Simulation summary

According to harmonic transition-state theory on r2SCAN+rVV10//rev-vdW-DF2, Al(CH3)2ClI* → Al(CH3)2I* + Cl* on Al/Cu-terminated θ-CuAl2(101) (remark: the same calculation in rev-vdW-DF2 missed its lab check on barriers) has a 200 °C forward rate constant, log10(k/s⁻¹) of 10.0, a 300 °C forward rate constant, log10(k/s⁻¹) of 10.4 and a 400 °C forward rate constant, log10(k/s⁻¹) of 10.7.